Simulation summary

Sc3Pd2(110) slab [P4/mmm, no. 123], 9.2-Å-thick slab by hybrid DFT (HSE06) => calculated bandgap 0.00 eV
FrRbK2Br2Cl2 [P2/m] by DFT-PBEsol => electron band mass 0.38 m_e
ordered Mg0.2Zn0.8Zr [P4/mmm, no. 123] by PET-OMat-S (machine-learned potential) => lowest optical-branch frequency at the BZ center (negative for an imaginary mode) 59.08 cm⁻¹
ZrPt2Ag [I4/mmm], Ga substituting for Pt, 1 in 16 by DFT-PBEsol => density of states N(E) averaged over approximately E_F ± 0.4 eV 0.370 states/eV per atom
Cd2SeTe [Pmn21], (110) surface, 8.0 Å film by HSE06@PBE => E_vac − E_CBM 4.19 eV
Pd2P2O7 (palladium(II) diphosphate) [C2/c, no. 15], Ga_Pd defect (site 2 of 2), 1 out of 8 by DFT (r2SCAN) => total spin moment per cell 1 Bohr magnetons, maximum atom-resolved spin moment 0.728 Bohr magnetons
NaO [P63/mmc], N substituting for O, 1 in 16 by DFT (r2SCAN) => total spin moment per cell 1 Bohr magnetons, maximum atom-resolved spin moment 0.429 Bohr magnetons
Ca2Cu3O5 [Cmmm, no. 65], Y_Ca defect, 1 out of 8 by hybrid DFT (HSE06) => energy of substitution -2.42 eV
ordered AlP0.5As0.5 [P1, no. 1], S_As defect (site 4 of 4), 1 out of 8 by hybrid DFT (HSE06) => calculated width of the largest electronic gap close to E_F 2.124 eV, calculated HOMO-LUMO gap 0.000 eV
CrRh2 [P63/mmc], (0001) surface, 19.1 Å film by SCAN+rVV10 => density of states N(E) averaged over approximately E_F ± 0.2 eV 0.712 states/eV per atom
Ca2PtPd [Fm-3m], (110) surface, 4.9 Å film by HSEsol (remark: doubtful: it includes the strain energy of another functional's geometry) => E_surf 0.80 J/m^2
LaAlGe (lanthanum aluminum germanide) [P63/mmc, no. 194], In_Al defect, 1 out of 12 by r²SCAN+SOC => energy of substitution 0.32 eV
ordered Mg0.5Cd0.25Hg0.25Se [P3m1, no. 156], Li_Cd defect, 1 out of 4 by DFT (r2SCAN) (remark: doubtful: the moment doesn't fit the electron count, so bands are partly filled on this k-mesh) => total spin moment per cell 0.555 Bohr magnetons, maximum atom-resolved spin moment 0.064 Bohr magnetons
Y3Cu2In3(10-10) slab [P-62m, no. 189], 6.5-Å-thick slab by HSE03 => electron work function 3.33 eV
LaRh2PtB [P2/m, no. 10], Hf_La defect, 1 out of 6 by DFT (r2SCAN) => density of states N(E) averaged over approximately E_F ± 0.4 eV 0.297 states/eV per atom
ordered Ti5Ge1.5Si1.5 [P-62m, no. 189], Ni_Si defect, 1 out of 6 by DFT (LDA) => density of states N(E) averaged over approximately E_F ± 0.4 eV 0.823 states/eV per atom
MgHf3N [Cmcm] by PET-OMAD-S (machine-learned potential) => B_0 112 GPa
Pd10CdNi [C2/m, no. 12] by DFT-PBEsol => density of states N(E) averaged over approximately E_F ± 0.4 eV 1.416 states/eV per atom, degree of spin polarisation around E_F -24.26 %, modulus of rigidity (Hill average) 58.65 GPa, VRH Young's modulus 159.6 GPa, highest zone-center phonon frequency of the computed cell 230.4 cm⁻¹, maximum atom-resolved spin moment 0.951 Bohr magnetons
La3Y2ScO6 [C2/m, no. 12] by mBEEF (remark: doubtful: it includes the strain energy of another functional's geometry) => E_mix (ref. LaYO2 and LaScO2, both R-3m) 2.865 meV per atom
Pd2Bi [P-62m, no. 189] by DFT-PBEsol (remark: without LO-TO splitting) => maximum zone-center phonon frequency (no LO-TO splitting) 160 cm⁻¹
Ga2Al4N3P3 [Cm], Fe substituting for Ga (4-fold site), 1 in 4 by hybrid DFT (HSE06) (remark: doubtful: it includes the strain energy of another functional's geometry) => energy of substitution 0.95 eV
Hf3FeCo8 [R3m, no. 160] by TM => density of states N(E) averaged over approximately E_F ± 0.4 eV 1.112 states/eV per atom, degree of spin polarisation around E_F -47.42 %, maximum atom-resolved spin moment 2.738 Bohr magnetons
ordered Cd0.75Zn0.25S0.75Se0.25 [Cm, no. 8] by optB88-vdW (remark: doubtful: it includes the strain energy of another functional's geometry) => enthalpy of formation -0.76 eV per atom
TiTaNi2Si2 [Amm2, no. 38], neutral V_Si defect (14-fold site), pure-element reservoirs, 24-atom supercell by optB86b-vdW (remark: doubtful: it includes the strain energy of another functional's geometry) => formation energy E_f 2.05 eV
SrMgLaIn(110) slab [P4mm, no. 99], 13.9-Å-thick slab by SevenNet-0 (machine-learned potential) => E_surf 0.41 J/m^2
Ni2Sn3(0001) slab [P63/mmc, no. 194], 12.4-Å-thick slab by DFT-PBEsol => electron work function 3.98 eV
CaAuBi2 [P4/nmm, no. 129] by HISS => calculated bandgap 0.00 eV
Ga6P2As3Sb [Pmm2, no. 25], neutral V_P defect, 24-atom host supercell by DFT-PBEsol (remark: doubtful) => total spin moment per cell 0.214 Bohr magnetons, maximum atom-resolved spin moment 0.039 Bohr magnetons
C15 LaRh2 [Fd-3m, no. 227], Au_Rh defect, 1 out of 16 by MACE-MPA-0 (machine-learned potential) => energy of substitution -0.06 eV
Cd4OSe3 [Pmn21] by SevenNet-l3i5+D3(BJ) (machine-learned potential) => modulus of rigidity (Hill average) 11.41 GPa, VRH Young's modulus 32.16 GPa, highest zone-center phonon frequency of the computed cell 370.4 cm⁻¹, VRH Poisson's ratio 0.409, polycrystalline longitudinal sound velocity 3.574 km s⁻¹, transverse elastic wave velocity in the polycrystal 1.400 km s⁻¹
ordered Ge2BiTa0.5Nb0.5O6 [P1, no. 1] by rev-vdW-DF2 => electron band mass 1.41 m_e
SnPb5SeTeS4 [Pm] by hybrid DFT (HSE06) => calculated density 7.184 g/cm3, ⟨d_NN⟩ 2.869 Å, unit cell dimension a 7.618 Å, b lattice parameter 4.272 Å, c-axis lattice parameter 10.58 Å, lattice parameter β (conventional cell) 91.09 degrees